{"compound": "non-crystalline SiO2 with 4.1 surface OH groups per square nanometer", "system": "reaction GeH4 → GeH3* + H* (with the H going to the surface's O, opening one of the surface's Si-O bonds), 1.45 nm² cell, gas at 10 Pa", "method": "transition-state theory on rev-vdW-DF2//r2SCAN+rVV10", "remark": "this method missed its lab check on sticking probabilities; one patch of a glass that a learned potential made; the reference surface relaxed to a lower form; the slab has a lower form; with estimated vibrations", "log10 of the rate constant of the reaction from the adsorbed state in s⁻¹ (250 °C)": -10.5}
{"compound": "amorphous Si3N4 with 4.3 NH2 and 4.3 NH per nm²", "system": "reaction [C4H8O]* + Ru(tmm)(CO)3 → [C4H8O]Ru(tmm)(CO)2* + CO (Ru(tmm)(CO)3 = tricarbonyl(trimethylenemethane)ruthenium) at a full inhibitor layer of butanal (bound by butanal → C4H8O*; 0.9 per nm²), 1.16 nm² cell, gas at 10 Pa", "method": "transition-state theory on ωB97M-V//r2SCAN+rVV10", "remark": "not checked against measurements; a spectator ligand has slipped on or left its metal; its edge-sharing tetrahedra may be unusually reactive; one patch of a glass that a learned potential made; the slab has a lower form; with estimated vibrations", "log10 of the rate constant of the reaction from the adsorbed state in s⁻¹ (250 °C)": -14.6}
{"compound": "non-crystalline Al2O3 with 7.2 surface OH groups per square nanometer", "system": "reaction O-H* + Mo(NMe2)4 → O-Mo(NMe2)3* + HNMe2 (Mo(NMe2)4 = tetrakis(dimethylamido)molybdenum) at a full inhibitor layer of aniline (bound by aniline + OH* → C6H6N* + H2O; 4.5 per nm²), 1.11 nm² cell, gas at 10 Pa", "method": "transition-state theory on rev-vdW-DF2//r2SCAN+rVV10", "remark": "not checked against measurements; from a constrained structure, not a true saddle; its electronic state is in doubt; one patch of a glass that a learned potential made; other bonds change too; the slab has a lower form; with estimated vibrations", "log10 of the rate constant of the reaction from the adsorbed state in s⁻¹ (250 °C)": -99.4}
{"compound": "bare Ru(0001) slab", "system": "reaction [C6H17N2Si]* + Ru(tmm)(CO)3 → [C6H17N2Si]Ru(tmm)(CO)2* + CO (Ru(tmm)(CO)3 = tricarbonyl(trimethylenemethane)ruthenium) at a full inhibitor layer of bis(dimethylamino)dimethylsilane (bound by SiMe2(NMe2)2 → SiC6H17N2* + ½ H2; 1.9 per nm²), 1.57 nm² cell, gas at 10 Pa", "method": "transition-state theory on rev-vdW-DF2//r2SCAN+rVV10", "remark": "not checked against measurements; an unconfirmed saddle; with estimated vibrations", "log10 of the rate constant of the reaction from the adsorbed state in s⁻¹ (250 °C)": -5.0}
{"compound": "non-crystalline HfO2 with 6.7 surface OH groups per square nanometer", "system": "reaction O-H* + HfCp(NMe2)3 → O-Hf(C5H5)(NMe2)2* + HNMe2 (HfCp(NMe2)3 = (cyclopentadienyl)tris(dimethylamido)hafnium) at a full inhibitor layer of methanethiol (bound by MeSH + OH* → CH3S* + H2O; 3.3 per nm²), 1.19 nm² cell, gas at 10 Pa", "method": "transition-state theory on optB88-vdW//r2SCAN+rVV10", "remark": "not checked against measurements; a spectator ligand has slipped on or left its metal; one patch of a glass that a learned potential made; the top may be a constrained point on the way into the layer; with estimated vibrations", "log10 of the rate constant of the reaction from the adsorbed state in s⁻¹ (250 °C)": -8.3}